Simulation summary

Na3LiAu4Br8 (R-3m) by vdW-DF2 (remark: doubtful: it includes the strain energy of another functional's geometry) -> enthalpy of mixing ΔH$_{mix}$ from the R$\bar{3}$m end members LiAuBr$_2$ and NaAuBr$_2$ 2.389 meV/atom
ZrCo2Ni4 (I4/mmm), (101) surface, 3.7 Å film by r2SCAN -> density of states N(E) averaged over approximately E$_F$ ± 0.2 eV 0.928 states/eV per atom, spin polarisation in the vicinity of the Fermi level -58.55 %, maximum atom-resolved spin moment 1.938 μB
Ag6GaSn (P4/mmm), Pb substituting for Ag (next to 8 Ag and 4 Ga), 1 in 24 by HSE06 (remark: doubtful: it includes the strain energy of another functional's geometry) -> substitutional energy 0.67 eV
Bi1 Sb1 Sr1 Zn1(100) surface (I4/mmm), 4.5 Å film by SG4 (remark: doubtful: it includes the strain energy of another functional's geometry) -> surface formation energy 0.54 J m⁻²